Calculated properties

DFT-HSE06 predicts that the Ga-vacancy pair (GaMg–VO) in magnesium monoxide (charge 0, spin 1/2, about C4v symmetry, nucleus: Mg with 5 O at 2.06 to 2.11 Å, 2.86 Å from the atom with the most spin, mean of 4 alike) (remark: the isotropic part lacks core polarization) has a ²⁵Mg isotropic hyperfine coupling constant of -6.43 MHz and an anisotropic ²⁵Mg hyperfine coupling constant b (A∥ = a + 2b) of -0.75 MHz.
DFT-HSE06 predicts that the Ga-Mg pair (GaAl–MgAl) in aluminium nitride (charge 0, spin 1/2, about Cs symmetry, nucleus: Mg with 4 N at 1.99 to 2.24 Å, part of the defect, 2.24 Å from the atom with the most spin) (remark: the isotropic part lacks core polarization) has a ²⁵Mg isotropic hyperfine coupling constant of 8.79 MHz and an anisotropic ²⁵Mg hyperfine coupling constant b (A∥ = a + 2b) of -1.78 MHz.